Simulation summary

We ran MACE-MPA-0 (machine-learned potential) on CaTa₂NbO₈ in Cm and found that its volume is 14.9 Å³/atom.
We ran DFT (LDA) on LaYSi2 in Amm2 and found that its volume is 22.6 Å³/atom.
When KRhS₂ in C2/m is calculated with DFT-HSE06, the volume is 20.1 Å³/atom.
When La₃YO₆ in Cm is calculated with PET-MAD-S 1.6 (machine-learned potential), the volume is 15.6 Å³/atom.